Calculated properties

formula & space group & case & method & remark & result \\
\hline
Zr₄H₃F & #121 & - & SevenNet-0 (machine-learned potential) & - & ΔHf -0.7 eV atom⁻¹ \\
Co₃NiSi₂ & #31 & - & r²SCAN & - & lattice parameter along the a axis 3.704 Å; b lattice parameter 4.864 Å; c lattice constant 7.001 Å \\
Ti₈Si & #139 & - & PBEsol & - & minimum optical phonon frequency ω_min at the Γ point (imaginary modes negative) 136.4 1/cm \\
V₄FeGe₃ & #15 & - & r²SCAN & - & electronic density of states near the Fermi level (within about 0.4 eV) 0.704 states/eV per atom; spin polarization near the Fermi level -3.23 %; maximum spin magnetic moment on a single atom 2.738 μB \\
CdZn₅S₄Se₂ & #6 & bismuth dopant on a selenium site (site 1 of 2), 1 in 4 & r²SCAN & doubtful & net spin magnetisation per cell 0.111 μB; maximum spin magnetic moment on a single atom 0.029 μB \\
CaTiSb₂ & #160 & - & PBEsol & - & electronic density of states near the Fermi level (within about 0.4 eV) 0.516 states/eV per atom \\
Ca₄ZnAl & #123 & neutral aluminum antisite on the calcium site (4-fold site), 24-atom cell & r²SCAN & - & electronic density of states near the Fermi level (within about 0.4 eV) 0.647 states/eV per atom \\
DyPd2Sn & Fm-3m & (110) surface, 9.5 Å film & PBEsol & - & electron work function 3.2 eV \\
Nb3MoCN2 & Immm & - & PET-MAD-S 1.6 (machine-learned potential) & - & ΔHf -0.8 eV atom⁻¹ \\
ZrNbNiSi₂ & #12 & - & r²SCAN & - & cell volume per atom 15 A^3/atom \\
(010) CsAsH₂ surface & #8 & 11.9 Å film & HSE06 & - & film thickness (nucleus to nucleus) 11.23 Å; closest atom–atom distance 1.520 Å \\
FeCoGa & I4mm & (100) surface, 7.1 Å film & r²SCAN & - & surface energy σ 2.0 J m-2 \\